Simulation summary

NaCl-type SnSb, +1% uniaxial deformation along [001], cell otherwise fixed / r2SCAN / average nearest-neighbor distance: 3.070 angstrom / shortest Sb nearest-neighbour distance: 3.070 angstrom / longest center-to-vertex distance in the Sb coordination polyhedron: 3.100 angstrom